Computed values

InGa<sub>2</sub>Al<sub>3</sub>P<sub>6</sub> (indium gallium aluminum phosphide) (space group R3, rhombohedral) / PET-MAD-S 1.6+D3(BJ) (machine-learned potential) / heat of formation: -0.6 eV per atom
LaTiAl2O6 (space group P-3m1), on the lattice of LaLuAl2O6 / DFT-HSE06 / highest spin magnetic moment among all atomic sites: 0.921 μ_B
ThSi2-type YSi2 (space group I41/amd) / DFT-r2SCAN / length of lattice vector a: 3.977 Å / length of lattice vector c: 14.55 Å / calculated density: 4.187 g cm⁻³ / mean distance to the closest neighbouring atom: 2.582 Å; vs expt.: a = 4.04, c = 13.42 Å (alpha-ThSi2 type), density 4.39 g/cm³ (tetragonal, theoretical density)
AlBN<sub>2</sub> (space group P-6m2, hexagonal) / PET-OMat-S (machine-learned potential) (remark: doubtful: it includes the strain energy of another functional's geometry) / heat of formation: -0.5 eV per atom
intermetallic LaYAl<sub>2</sub> (space group P4/mmm, tetragonal) / PET-OMat-S (machine-learned potential) / V/N: 25 Å^3/atom
CdPtF6 (space group P-31c) / DFT-PBEsol / incompressibility: 31 GPa
intermetallic Ca<sub>4</sub>RhIn<sub>3</sub> (space group Pmm2, orthorhombic) / SevenNet-l3i5 (machine-learned potential) / heat of formation: -0.4 eV per atom
Ca<sub>2</sub>ScAgS<sub>4</sub> (calcium scandium silver sulfide) (space group P2/m, monoclinic) / DFT-PBEsol / directionally averaged hole effective mass (harmonic mean): 0.526 m_e
BaAu2P2 (space group I4/mmm) / DFT-r2SCAN / calculated density: 9.267 g cm⁻³ / mean distance to the closest neighbouring atom: 2.648 Å / length of lattice vector a: 4.648 Å / average Au-site bond length (4 nearest neighbors): 2.681 Å
Sr<sub>3</sub>Hg<sub>2</sub>P<sub>4</sub> (strontium mercury phosphide) (space group C2/m, monoclinic), under biaxial strain of +3% in the (010) plane / PET-OMat-S (machine-learned potential) / elastic strain energy: 11.47 meV/atom / average in-plane stress (tensile positive): 2.348 GPa
intermetallic TaNi<sub>7</sub> (space group Fm-3m, cubic), under uniaxial strain of +1.5% in the [110] direction / DFT-r2SCAN / computed band gap: 0.0 eV
LiTlO (lithium thallium oxide) (space group P6<sub>3</sub>mc, hexagonal) / DFT-r2SCAN / directionally averaged hole effective mass (harmonic mean): 1.031 m_e
intermetallic Ba<sub>5</sub>AuZn<sub>4</sub> (space group P4/mmm, tetragonal) / DFT-HSE06 / elastic stiffness coefficient c<sub>33</sub>: 34.72 GPa / elastic stiffness coefficient c<sub>44</sub>: 14.84 GPa / Voigt-Reuss-Hill Poisson ratio ν<sub>VRH</sub>: 0.254 / longitudinal wave velocity of the polycrystalline aggregate: 2.672 km/s / transverse elastic wave velocity in the polycrystal: 1.535 km/s / Debye temperature Θ<sub>D</sub> from the average sound velocity: 155.9 K
intermetallic Ti<sub>6</sub>NiAl (space group Pm-3, cubic) / DFT-r2SCAN / heat of formation: -0.2 eV per atom
Rb<sub>2</sub>SiSb<sub>2</sub> (space group Ibam, orthorhombic), under biaxial strain of +0.5% in the (010) plane / r2SCAN+D3(BJ)-ATM / computed band gap: 0.8 eV
intermetallic TiWCoAl<sub>6</sub> (space group P2, monoclinic) / DFT-r2SCAN / V/N: 15 Å^3/atom